MgZnO2 (Pmn21), -1.5% uniaxial strain along [001] | rigid-ion Morse (force field) | volume: 12 Å³/atom
orthorhombic Sn<sub>3</sub>Ag<sub>7</sub>Au<sub>2</sub> (Amm2, #38) | PET-OMAD-S (machine-learned potential) | arithmetic mean of the Voigt and Reuss shear moduli: 8.83 GPa | Hill Young's modulus E<sub>H</sub>: 25.69 GPa | Voigt-Reuss-Hill Poisson ratio ν<sub>VRH</sub>: 0.454 | polycrystalline longitudinal elastic wave velocity v<sub>l</sub>: 3.072 km s⁻¹ | speed of sound (shear waves, polycrystal): 0.892 km s⁻¹ | θ<sub>D</sub>^el: 114.0 K
rhombohedral ordered In<sub>0.5</sub>Ga<sub>0.25</sub>Al<sub>0.25</sub>Sb (R3m, #160) | PBEsol | volume: 32 Å³/atom
GaAlO3 (Pmn21) | PBE+D3(BJ) | volume: 14 Å³/atom